gaseous Mo(CO)4(OH2)⁻, doublet, anion of: aquatetracarbonylmolybdenum
functional: ωB97X-D3(BJ)
maximum C–Mo–O valence angle: 180 degrees